Calculated properties

triclinic As$_4$GaIn$_3$Te$_4$Zn$_4$ (space group P1); r2SCAN+rVV10; K$_0$ 56 GPa